Computed values

rev-vdW-DF2 predicts that N2O on W(110) bearing a (2×1) half layer of O at threefold sites (undissociated, 0.88 molecules/nm²) (remark: at best metastable, as a reacted form is lower in r2SCAN+rVV10) has a closest bonding distance of adsorbate N to surface W of 2.05 Å.